DFT results

TaNbCN (space group P4/mmm)
functional: DFT-LDA
density of states within about 0.2 eV of the Fermi level: 0.405 states/eV per atom
mean Fermi velocity: 8.541 10⁵ m/s